Simulation summary

According to r²SCAN, Ta_Ti-doped cubic SrTiO3 (Pm-3m) at 6.25% Ti-site occupancy (1.0×10^21 cm^-3) (non-SOC calculation, ordered array of neutral impurities, host at its undoped r2SCAN lattice constants) (remark: the same calculation in HSE06 missed its lab check; forms that distort the whole host were lower) has an optical effective mass (undoped host with as many electrons in rigid bands) of 0.737 m_e and a unscreened plasma energy (undoped host with as many electrons in rigid bands) of 1.40 eV.
According to TASK on r2SCAN geometries, AlAs (F-43m) with Te on 6.25% of the As sites (1.4×10²¹ cm⁻³) (periodic array of neutral dopants, at the undoped r2SCAN lattice, no spin-orbit coupling) (remark: the same calculation in HSE06 missed its lab check) has an optical effective mass (undoped host with as many electrons in rigid bands) of 0.421 m_e and a unscreened plasma energy (undoped host with as many electrons in rigid bands) of 2.11 eV.
At the LAK on r2SCAN geometries level, heavily silicon-doped BP (F-43m, 1.3×10²¹ dopant atoms/cm³ on 3.12% of the phosphorus sites) (non-SOC calculation, ordered array of neutral impurities, host at its undoped r2SCAN lattice constants) (remark: the same calculation in HSE06 missed its lab check) shows an optical effective mass (undoped host with as many holes in rigid bands) of 0.419 m_e and a unscreened plasma energy (undoped host with as many holes in rigid bands) of 2.10 eV.
According to TASK on r2SCAN geometries, Be-substituted SiGe (F-43m, 1.56% Be occupancy on the Si site, 3.7×10²⁰ cm⁻³) (atomically ordered alloy, neutral dopants on a regular lattice, r2SCAN cell of the dopant-free crystal, SOC off) (remark: the same calculation in HSE06 missed its lab check) has an optical effective mass (undoped host with as many holes in rigid bands) of 0.293 m_e and a unscreened plasma energy (undoped host with as many holes in rigid bands) of 1.86 eV.
According to HSE06 on r2SCAN geometries, Se-substituted AlAs (F-43m, 1.56% Se occupancy on the As site, 3.4×10²⁰ cm⁻³) (non-SOC calculation, ordered array of neutral impurities, host at its undoped r2SCAN lattice constants) (remark: this method missed its lab check) has an optical effective mass (undoped host with as many electrons in rigid bands) of 0.366 m_e and a unscreened plasma energy (undoped host with as many electrons in rigid bands) of 1.13 eV.
According to HSE06 on r2SCAN geometries, Zn-substituted SiGe (F-43m, 3.12% Zn occupancy on the Ge site, 7.3×10²⁰ cm⁻³) (atomically ordered alloy, neutral dopants on a regular lattice, r2SCAN cell of the dopant-free crystal, SOC off) (remark: this method missed its lab check) has an optical effective mass (undoped host with as many holes in rigid bands) of 0.349 m_e and a unscreened plasma energy (undoped host with as many holes in rigid bands) of 2.41 eV.